bare CoSi2(111), ending in a Si-Co-Si trilayer, surface Co atom (bonded to 7 Si, and to Al of the adsorbate; 0.6 Å below the adsorbate-free surface's top heavy atom) beside intact adsorbed AlMe2Cl, coverage 0.91 per nm² by r²SCAN+rVV10 (remark: at best metastable, as a reacted form is lower) -> distance from Co to its nearest bonded Si neighbour 2.24 Å, largest bond length d(Co–Si) 2.35 Å, bond length between surface Co and adsorbate Al 2.56 Å